DFT results

At the r2SCAN level, Nb4W5 (I4/mmm) shows a formation enthalpy of -0.04 eV per atom. At the r2SCAN level, CuBS2 (I-42d) shows a magnetic moment of 0.00 Bohr magnetons per atom. According to an independent-particle absorption spectrum (r²SCAN, shifted to HSE06's gap), PbTi2O6 (C2/m) has a theoretical optical absorption edge minus bandgap of 0.48 eV, a birefringence Δn at 589 nm of 0.152 and an index of refraction at 589 nm of 2.51. At the r²SCAN+rVV10 level, an As2TeSe2(201) slab (C2/m) shows a surface energy γ of 0.21 J/m^2. According to r2SCAN, Ce2In3Ge3 (Pmmm) has a bulk elastic modulus of 65 GPa. At the r²SCAN with the coupling to phonons level, Cu4Se5S (Pmmn) shows a Sommerfeld constant γ from r2SCAN of 27.98 mJ/(mol K²). According to r²SCAN, with independent particles, Nd4Rh2Hg5 (P2/m) has an extinction coefficient κ of the film at a wavelength of 365 nm of 2.32 and a n_film(365 nm) of 2.03. According to PBEsol, lanthanum monogermanide (Cmcm) has a crystallographic density D_x of 6.76 g/cm3, an energy above the convex hull of competing phases of 23 meV atom⁻¹ and a DOS at the Fermi level of 0.93 per eV per atom. At the r2SCAN level, Sc3VC4 (Immm) shows a formation enthalpy of -0.57 eV per atom. According to r²SCAN+U, CuTi2O2(PO4)2 (P21/c) has a shear modulus μ of 59 GPa and an elastic modulus of 147 GPa. At the r²SCAN+DMFT at 600 K with a fixed double counting level, Zr6Co23 (Fm-3m) shows a T_vis of a 10 nm metal film from DMFT of 17 %, an E_g from paramagnetic DMFT optics of 0.0 eV, a DMFT optical spectral weight below 0.5 eV relative to band theory of 86 %, an optical absorption coefficient α at λ = 5000 nm (DMFT) of 36.7 per μm, a R(5000 nm) from DMFT of 88 % and a share of incident solar energy absorbed by a flat surface in DMFT of 33.1 %. At the r2SCAN level, SrTi(BO3)2 (R-3) shows a r2SCAN-BTE κ_l ∥ a at room temperature of 6.56 W/m-K, a b-axis κ_l at room temperature obtained by solving the BTE with the r²SCAN functional of 6.56 W/m-K, a phonon thermal conductivity along the c axis at room temperature from r2SCAN Boltzmann transport calculations of 3.40 W/m-K, a Λ_50 at room temperature (phonon BTE, r2SCAN) of 19.3 nm, a mean κ_lat at room temperature with no phonon–isotope scattering (r2SCAN phonon BTE) of 5.56 W/m-K and a four-phonon scattering fraction for heat-carrying modes at room temperature from the Boltzmann transport equation with r2SCAN of 7.5 %.